ωB97X-D3(BJ) gives gaseous TaCl4(OEt) (name: tetrachloro(ethoxo)tantalum) a q_Hirshfeld(Ta) of 0.67 e, an algebraically smallest Hirshfeld charge of an individual chlorine atom of -0.20 e, a maximum Cl partial atomic charge (Hirshfeld) of -0.14 e and a sum of Hirshfeld atomic charges over the ethoxo ligand of -0.01 e. ωB97X-D3(BJ) predicts that gaseous TaCl4(NH2) (name: amidotetrachlorotantalum) has a q_Hirshfeld(Ta) of 0.64 e, an algebraically smallest Hirshfeld charge of an individual chlorine atom of -0.16 e, a maximum Cl partial atomic charge (Hirshfeld) of -0.13 e and a Hirshfeld partial charge on the amido ligand of -0.05 e. ωB97X-D3(BJ) predicts that gaseous TaMeCl3⁻ (triplet, anion of: trichloro(methyl)tantalum) (remark: a ground state's spin is unsure) has a q_Hirshfeld(Ta) of 0.33 e, a q_Hirshfeld(CH₃) of -0.29 e, a partial charge per Cl atom (Hirshfeld) of -0.34 e, an integrated spin density on the Ta atom (Hirshfeld partitioning) of 1.60, a Hirshfeld-partitioned spin population of the methyl fragment of 0.08 and a Hirshfeld ρ_s per Cl atom of 0.10. ωB97X-D3(BJ) predicts that gaseous Ta(NtBu)(NH2)3⁻ (doublet, anion of: triamido(tert-butylimido)tantalum) (remark: the ion is at best metastable) has a q_Hirshfeld(Ta) of 0.45 e, a NtBu Hirshfeld charge of -0.58 e, a minimum Hirshfeld fragment charge q(NH₂) of one amido ligand of -0.31 e, a most positive Hirshfeld (stockholder) charge on any NH₂ ligand of -0.25 e, an integrated spin density on the Ta atom (Hirshfeld partitioning) of 0.79 and a Hirshfeld fragment spin of the tert-butylimide ligand of 0.03. ωB97X-D3(BJ) predicts that gaseous TaF4(OtBu) (name: (tert-butoxo)tetrafluorotantalum) has a q_Hirshfeld(Ta) of 0.95 e, an algebraically smallest Hirshfeld charge of an individual fluorine atom of -0.25 e, a maximum F partial atomic charge (Hirshfeld) of -0.23 e and a total Hirshfeld charge of the OC(CH₃)₃ fragment of 0.01 e. ωB97X-D3(BJ) gives gaseous TaF5(C2H4) (name: (ethylene)pentafluorotantalum) a q_Hirshfeld(Ta) of 0.92 e, an algebraically smallest Hirshfeld charge of an individual fluorine atom of -0.23 e, a maximum F partial atomic charge (Hirshfeld) of -0.18 e and a Hirshfeld partial charge on the coordinated ethylene of 0.17 e. ωB97X-D3(BJ) predicts that gaseous TaCl3(NH2)⁻ (singlet, anion of: amidotrichlorotantalum) has a q_Hirshfeld(Ta) of 0.16 e, an algebraically smallest Hirshfeld charge of an individual chlorine atom of -0.33 e, a maximum Cl partial atomic charge (Hirshfeld) of -0.31 e and a Hirshfeld partial charge on the amido ligand of -0.21 e. ωB97X-D3(BJ) predicts that gaseous Ta(NtBu)Br⁻ (doublet, anion of: bromo(tert-butylimido)tantalum) has a q_Hirshfeld(Ta) of -0.05 e, a NtBu Hirshfeld charge of -0.54 e, a q_Hirshfeld(Br) of -0.41 e, an integrated spin density on the Ta atom (Hirshfeld partitioning) of 1.02, a Hirshfeld fragment spin of the tert-butylimide ligand of -0.03 and an integrated spin density on the Br atom (Hirshfeld partitioning) of 0.01. ωB97X-D3(BJ) gives gaseous TaCl4(OtBu) (name: (tert-butoxo)tetrachlorotantalum) a q_Hirshfeld(Ta) of 0.67 e, an algebraically smallest Hirshfeld charge of an individual chlorine atom of -0.20 e, a maximum Cl partial atomic charge (Hirshfeld) of -0.16 e and a total Hirshfeld charge of the OC(CH₃)₃ fragment of 0.04 e. ωB97X-D3(BJ) predicts that gaseous Ta(NEt)Cl3⁺ (doublet, cation of: trichloro(ethylimido)tantalum) has a q_Hirshfeld(Ta) of 0.77 e, a Hirshfeld charge on the ethylimido ligand of 0.21 e, an algebraically smallest Hirshfeld charge of an individual chlorine atom of -0.01 e, a maximum Cl partial atomic charge (Hirshfeld) of 0.02 e, an integrated spin density on the Ta atom (Hirshfeld partitioning) of 0.09 and a Hirshfeld spin population on the ethylimido ligand of 0.82. ωB97X-D3(BJ) predicts that gaseous Ta(NEtMe)3⁻ (doublet, anion of: tris(ethylmethylamido)tantalum) (remark: the ion is at best metastable) has a q_Hirshfeld(Ta) of 0.13 e, a least positive Hirshfeld charge on one ethylmethylamido ligand of -0.39 e, a most positive Hirshfeld charge on one ethylmethylamido ligand of -0.37 e, an integrated spin density on the Ta atom (Hirshfeld partitioning) of 0.90, a lowest Hirshfeld spin population on one ethylmethylamido ligand of 0.02 and a highest Hirshfeld spin population on one ethylmethylamido ligand of 0.06. ωB97X-D3(BJ) predicts that gaseous TaHCl4 (name: tetrachlorohydridotantalum) has a q_Hirshfeld(Ta) of 0.58 e, a q_Hirshfeld(H) of -0.09 e, an algebraically smallest Hirshfeld charge of an individual chlorine atom of -0.14 e and a maximum Cl partial atomic charge (Hirshfeld) of -0.10 e. ωB97X-D3(BJ) predicts that gaseous TaCl2(OMe) (name: dichloro(methoxo)tantalum) has a q_Hirshfeld(Ta) of 0.39 e, a partial charge per Cl atom (Hirshfeld) of -0.16 e and a Hirshfeld partial charge on the methoxido ligand of -0.06 e. ωB97X-D3(BJ) gives gaseous TaMeCl2⁺ (doublet, cation of: dichloro(methyl)tantalum) a q_Hirshfeld(Ta) of 0.86 e, a q_Hirshfeld(CH₃) of 0.07 e, a partial charge per Cl atom (Hirshfeld) of 0.03 e, an integrated spin density on the Ta atom (Hirshfeld partitioning) of 0.96, a Hirshfeld-partitioned spin population of the methyl fragment of 0.02 and a Hirshfeld ρ_s per Cl atom of 0.01. ωB97X-D3(BJ) gives gaseous Ta(NtBu)H2 (name: (tert-butylimido)dihydridotantalum) a q_Hirshfeld(Ta) of 0.54 e, a NtBu Hirshfeld charge of -0.21 e, a Hirshfeld charge per terminal H on the central Ta atom of -0.16 e, an integrated spin density on the Ta atom (Hirshfeld partitioning) of 1.00, a Hirshfeld fragment spin of the tert-butylimide ligand of -0.02 and an integrated spin density per monoatomic H ligand of the central Ta (Hirshfeld partitioning) of 0.01. ωB97X-D3(BJ) predicts that gaseous Ta(NtBu)(NEt2)2⁺ (singlet, rearranged, cation of: (tert-butylimido)bis(diethylamido)tantalum) has a q_Hirshfeld(Ta) of 0.75 e. ωB97X-D3(BJ) predicts that gaseous TaF5(OMe2) (name: (dimethyl ether)pentafluorotantalum) has a q_Hirshfeld(Ta) of 0.88 e, an algebraically smallest Hirshfeld charge of an individual fluorine atom of -0.24 e, a maximum F partial atomic charge (Hirshfeld) of -0.20 e and a Hirshfeld charge on the dimethyl ether ligand of 0.28 e. ωB97X-D3(BJ) gives gaseous TaOCl⁺ (doublet, cation of: chlorooxotantalum) a q_Hirshfeld(Ta) of 1.19 e, a q_Hirshfeld(O) of -0.24 e, a q_Hirshfeld(Cl) of 0.05 e, an integrated spin density on the Ta atom (Hirshfeld partitioning) of 1.01, an integrated spin density on the O atom (Hirshfeld partitioning) of -0.02 and an integrated spin density on the Cl atom (Hirshfeld partitioning) of 0.01. ωB97X-D3(BJ) gives gaseous Ta(SH)3 (name: tris(sulfanyl)tantalum) (remark: a ground state's spin is unsure; the neutral has a lower form) a q_Hirshfeld(Ta) of 0.27 e and a stockholder (Hirshfeld) charge on each SH fragment of -0.09 e. ωB97X-D3(BJ) gives gaseous Ta(NEt2) (name: (diethylamido)tantalum) a q_Hirshfeld(Ta) of 0.07 e, a Hirshfeld charge of the diethylamido group of -0.07 e, an integrated spin density on the Ta atom (Hirshfeld partitioning) of 1.94 and a Hirshfeld spin population on the NEt2 ligand of 0.06. ωB97X-D3(BJ) predicts that gaseous Ta(NH2)5⁺ (doublet, cation of: pentaamidotantalum) has a q_Hirshfeld(Ta) of 0.82 e, a minimum Hirshfeld fragment charge q(NH₂) of one amido ligand of -0.05 e, a most positive Hirshfeld (stockholder) charge on any NH₂ ligand of 0.26 e, an integrated spin density on the Ta atom (Hirshfeld partitioning) of -0.01, a lowest spin population on any coordinated NH2 group from Hirshfeld analysis of 0.00 and a maximum Hirshfeld spin population on a single amido ligand of 0.88. ωB97X-D3(BJ) predicts that gaseous TaF4Cl (name: chlorotetrafluorotantalum) has a q_Hirshfeld(Ta) of 0.93 e, an algebraically smallest Hirshfeld charge of an individual fluorine atom of -0.23 e, a maximum F partial atomic charge (Hirshfeld) of -0.19 e and a q_Hirshfeld(Cl) of -0.09 e. ωB97X-D3(BJ) predicts that gaseous TaO(OH) (name: hydroxooxotantalum) has a q_Hirshfeld(Ta) of 0.51 e, a Hirshfeld charge on the terminal O atom bonded to the central Ta of -0.39 e and a net Hirshfeld charge of the hydroxide ligand of -0.12 e. ωB97X-D3(BJ) predicts that gaseous TaF⁺ (quartet, cation of: tantalum monofluoride) has a q_Hirshfeld(Ta) of 1.09 e, a q_Hirshfeld(F) of -0.09 e, an integrated spin density on the Ta atom (Hirshfeld partitioning) of 3.00 and an integrated spin density on the F atom (Hirshfeld partitioning) of 0.00. ωB97X-D3(BJ) gives gaseous Ta(OEt)4⁻ (singlet, anion of: tetraethoxotantalum) a q_Hirshfeld(Ta) of 0.32 e and a Hirshfeld charge on each ethoxo ligand of -0.33 e. ωB97X-D3(BJ) predicts that gaseous TaF5 (name: tantalum pentafluoride) has a q_Hirshfeld(Ta) of 1.04 e, an algebraically smallest Hirshfeld charge of an individual fluorine atom of -0.23 e and a maximum F partial atomic charge (Hirshfeld) of -0.19 e. ωB97X-D3(BJ) gives gaseous Ta(NH2)5⁻ (doublet, anion of: pentaamidotantalum) a q_Hirshfeld(Ta) of 0.49 e, a minimum Hirshfeld fragment charge q(NH₂) of one amido ligand of -0.32 e, a most positive Hirshfeld (stockholder) charge on any NH₂ ligand of -0.26 e, an integrated spin density on the Ta atom (Hirshfeld partitioning) of 0.78, a lowest spin population on any coordinated NH2 group from Hirshfeld analysis of 0.01 and a maximum Hirshfeld spin population on a single amido ligand of 0.06. ωB97X-D3(BJ) predicts that gaseous TaO(NH2)3 (name: triamidooxotantalum) has a q_Hirshfeld(Ta) of 0.78 e, a q_Hirshfeld(O) of -0.42 e and a Hirshfeld charge per amido ligand of -0.12 e. ωB97X-D3(BJ) gives gaseous TaClBr2⁺ (doublet, cation of: dibromochlorotantalum) a q_Hirshfeld(Ta) of 0.73 e, a q_Hirshfeld(Cl) of 0.05 e, a partial charge per Br atom (Hirshfeld) of 0.11 e, an integrated spin density on the Ta atom (Hirshfeld partitioning) of 1.00, an integrated spin density on the Cl atom (Hirshfeld partitioning) of 0.00 and a Hirshfeld ρ_s per Br atom of 0.00. ωB97X-D3(BJ) predicts that gaseous TaCl3(OiPr)⁻ (singlet, anion of: trichloro(isopropoxo)tantalum) has a q_Hirshfeld(Ta) of 0.21 e, an algebraically smallest Hirshfeld charge of an individual chlorine atom of -0.33 e, a maximum Cl partial atomic charge (Hirshfeld) of -0.31 e and a Hirshfeld charge of the isopropoxy group of -0.25 e. ωB97X-D3(BJ) gives gaseous TaF5(thf)⁻ (doublet, anion of: pentafluoro(tetrahydrofuran)tantalum) a q_Hirshfeld(Ta) of 0.55 e, an algebraically smallest Hirshfeld charge of an individual fluorine atom of -0.35 e, a maximum F partial atomic charge (Hirshfeld) of -0.28 e, a Hirshfeld charge on the tetrahydrofuran ligand of 0.08 e, an integrated spin density on the Ta atom (Hirshfeld partitioning) of 0.80 and a minimum Hirshfeld spin population on any F atom of 0.00. ωB97X-D3(BJ) gives gaseous Ta(NtBu)Br2⁻ (singlet, anion of: dibromo(tert-butylimido)tantalum) (remark: a ground state's spin is unsure) a q_Hirshfeld(Ta) of 0.09 e, a NtBu Hirshfeld charge of -0.45 e and a partial charge per Br atom (Hirshfeld) of -0.32 e.